Calculated properties

Formula; Symmetry; Case; Method; CQ(¹¹B) [MHz]; Local spin population from Voronoi analysis [electrons]
BN; F-43m; C on B's site next to S on N's site, charge +1, spin 1/2, about C3v symmetry, nucleus: B with 4 N at 1.55 to 1.61 Å, 2.6 Å from the atom with the most spin, mean of 6 alike; r²SCAN on HSE06 geometries; 0.62; 0.010